Simulation summary

Calculations on an O atom (neighbours Ga at 1.87 Å (which has 3 O), In at 2.04 Å (5 O), In at 2.27 Å (5 O), Zn at 2.31 Å (4 O); 2.82 Å from the defect) at an O vacancy holding one H (charge 0; as H on metal; the missing O was bonded to 3 In and 1 Zn; nearest metals Zn at 1.8 Å, In at 2.2 Å, In at 2.4 Å, In at 2.6 Å and Zn at 3.0 Å) in InGaZnO4 with an amorphous structure with r2SCAN meta-GGA (remark: a learned potential made the glass; it may ionize in a larger cell; this form is never the stable one in HSE06) yield a site-projected s spin magnetisation (PAW sphere) of 0.009 electrons and a spin-up minus spin-down p occupancy of the atom's PAW sphere of 0.067 electrons.